DFT results

Formula  Symmetry  System  Theory  Remark  Result  experiment
Sc2HfCu  P4/mmm  +1% uniaxial strain along [001]  HSE06 hybrid DFT  -  volume 20.6 Å³/atom  -
Li2MgCdN2  R3m, no. 160  -  r²SCANh  -  theoretical band gap 1.47 eV  -
RbCoF6  R-3m  -  SCAN+rVV10  -  density of states within about 0.2 eV of the Fermi level 0.843 states/eV per atom; spin polarisation near the Fermi level -100 %; largest spin moment on one atom 1.256 μB  -
KAlGe  P-6m2, no. 187  -  DFT (PBEsol)  doubtful: the gap is so narrow that the bands may be inverted  hole mass (harmonic mean over directions) 0.432 m_e  -
ZnS  P63mc  +2% biaxial strain in the (0001) plane  PBEsol0  -  theoretical band gap 3.67 eV  unstrained ZnS (phase not stated): band gap 3.67 eV (bulk)
Al2WO6  P-31m, no. 162  -2.4% biaxial strain parallel to (0001)  r2SCAN meta-GGA  -  strain normal to the (0001) plane 1.851 %  -
Ba3Al2MoO9  P-3m1  -  r2SCAN meta-GGA  -  volume 12.4 Å³/atom  -
NiPbO3  R-3  -  MACE-MPA-0 (machine-learned potential)  -  volume 16.1 Å³/atom  -
NaTaOCl4  C2, no. 5  -  r²SCAN+D3(BJ)  -  bulk modulus 24 GPa  -
Hf2PdPt3  P4mm  on the lattice of Hf2PdAu3  r2SCAN meta-GGA  -  density of states within about 0.2 eV of the Fermi level 0.509 states/eV per atom; Drude plasma energy (mean over directions) 4.124 eV; Drude plasma energy (in the basal plane) 4.312 eV; Drude plasma energy (along c) 3.718 eV; resistivity times mean free path, ρλ (mean over directions) 14.90 10⁻¹⁶ Ω m²; resistivity times mean free path, ρλ (in the basal plane) 14.42 10⁻¹⁶ Ω m²  -
Li2CdGeS2Se2  C2, no. 5  -  r2SCAN meta-GGA  -  density 3.840 g/cm³; mean distance to the nearest neighbour 2.350 Å; lattice constant a 12.60 Å; lattice constant b 5.675 Å; lattice constant c 5.666 Å; β of the conventional cell 116.0 °  -
Y2NiIn  P4/mmm, no. 123  -  rMS-RPBEl  -  formation energy -0.46 eV/atom  -